DFT results

crystal  space group  theory  average nearest-neighbor distance at the 2-coordinate S site [Å]
TaGaSCl4  C2  r2SCAN+rVV10  2.685
Rb2AuCuS2  C2/m  hybrid DFT (HSE06)  2.249